DFT (r2SCAN) predicts that a La2ReO5(321) slab [I4/m] has a surface energy per unit area of 1.03 J m⁻².